First-principles data

Q: What does ωB97X-D3(BJ) give for the formation of Ru(SiF3)F4 from RuF5 and SiF2 via gas-phase insertion (remark: a species has a lower, rearranged form)?
A: The Hirshfeld charge on the Ru in the product is 0.78 e and the Hirshfeld charge on the Si in the product is 0.57 e.